First-principles data

| formula | symmetry | method | remark | result |
|---|---|---|---|---|
| CsRbS | P42/mmc | PET-OMAD-S (machine-learned potential) | without LO-TO splitting | top optical phonon 166 cm⁻¹ |
| ZrMoS2Te2 | P-6m2, No. 187 | rVV10 | - | density of states within about 0.2 eV of the Fermi level 0.592 states/eV per atom; spin polarisation near the Fermi level 20.79 %; shear modulus (Hill average) 18.66 GPa; Young's modulus (Hill average) 48.85 GPa; elastic constant C11 117.4 GPa; elastic constant C12 45.13 GPa |